| compound | system | functional | remark | result |
|---|---|---|---|---|
| HfO2 (polar orthorhombic, No. 29) doped with Gd and Ta on 3.12% and 3.12% of the cation sites respectively | all stresses relaxed to zero, one SQS model Hf30GdTaO64, homogeneous (not domain-wall) switching with polar and spacer layers swapped | r2SCAN | not checked against measurements; another path to the same state is lower | ferroelectric switching barrier 57.6 meV per formula unit |
| polar orthorhombic (Pca21) HfO2 with 12.5% Ce on the cation sites, the dopants filling adjacent cation planes in turn, normal to the a axis | stress-free Hf28Ce4O64 supercell, uniform ferroelectric switching through the tetragonal phase | LDA | not checked against measurements; the tetragonal structure is no minimum here, so the path may pass by others | ferroelectric switching barrier 50.1 meV per formula unit; energy of the polarization-reversed state with respect to the starting state, for a fixed dopant arrangement -0.1 meV per formula unit; spontaneous polarization Ps (half the switched charge along c) 53.0 μC cm⁻² |
| polar o-ZrO2 with 6.25% of the cations replaced by Y, placed by filling adjacent cation planes normal to its b axis in turn, and 1.56% of the O sites vacant for compensation | zero stress, Zr30Y2O63 supercell, homogeneous switching via Pbcm with O atoms crossing the cation planes | HSE06 on r²SCAN+rVV10 geometries | not checked against measurements | ferroelectric switching barrier 166.0 meV per formula unit |
| Al0.75Sc0.25N (wurtzite), B content 8.33% of cation sites | biaxially strained (-1%) (0001) film, single Al32Sc12B4N48 SQS, coherent polarization reversal through the layered hexagonal phase | PBEsol | not checked against measurements | ferroelectric switching barrier 222.5 meV per formula unit; energy of the polarization-reversed state with respect to the starting state, for a fixed dopant arrangement 6.2 meV per formula unit |
| polar orthorhombic (Pca21) Hf0.5Zr0.5O2 with Y on 6.25% of the cation sites and compensating vacancies on 1.56% of the O sites | (111) film at -2% biaxial strain, one quasi-random Hf15Zr15Y2O63 cell, uniform polarization reversal with oxygen crossing the cation planes, through Pbcm | HSE06 on r²SCAN+rVV10 geometries | not checked against measurements | ferroelectric switching barrier 163.1 meV per formula unit |
| wurtzite GaN with Sc on 50% of the cation sites, with the dopants filling whole columns along c | stress-free, Ga24Sc24N48 cell, lowest unconstrained path found for polarization reversal in 48 formula units | r²SCAN+rVV10 | not checked against measurements | ferroelectric switching barrier 63.6 meV per formula unit |
| polar orthorhombic (Pca21) ZrO2 with Bi on 18.8% of the cation sites and compensating vacancies on 4.69% of the O sites | stress-free, single Zr26Bi6O61 special quasirandom structure, collective polarization reversal through the Pbcm intermediate with oxygen crossing the cation planes | HSE06 on r²SCAN+rVV10 geometries | not checked against measurements; a more distorted form of the stress-free polar phase is lower | ferroelectric switching barrier 179.4 meV per formula unit |
| polar orthorhombic (Pca21) ZrO2 with Ce on 6.25% of the cation sites | (111) film at +2% biaxial strain, one quasi-random Zr30Ce2O64 cell, uniform polarization reversal through the tetragonal structure | LDA | not checked against measurements; the tetragonal structure is distorted | ferroelectric switching barrier 17.8 meV per formula unit; energy of the polarization-reversed state with respect to the starting state, for a fixed dopant arrangement -3.0 meV per formula unit; spontaneous polarization Ps (half the switched charge along c) 47.8 μC cm⁻² |